Calculated properties

CoSi [P213], 0.2 at.% excess Si
functional: r2SCAN + transition-state theory with r2SCAN vibrations
remark: this method missed its lab check on diffusion in compounds; a lower path may exist
Arrhenius activation energy of the Co net-transport diffusion coefficient (not the tracer one) at 300 °C: 3.33 eV
log10 D_Co (cm²/s) at 100 °C, net transport, not tracer: -47.3
log10 D_Co (cm²/s) at 300 °C, net transport, not tracer: -31.6
log10 D_Co (cm²/s) at 400 °C, net transport, not tracer: -27.3
D0 of Co for net transport (not tracer diffusion): 0.005 cm²/s
activation volume for net-transport (non-tracer) diffusion of Co: 0.58 atomic volumes

cobalt disilicide [#225], at stoichiometry
functional: PBEsol + transition-state theory with r2SCAN vibrations
remark: the same calculation in r2SCAN missed its lab check on diffusion in compounds; a lower path may exist
Arrhenius activation energy of the Co net-transport diffusion coefficient (not the tracer one) at 300 °C: 3.16 eV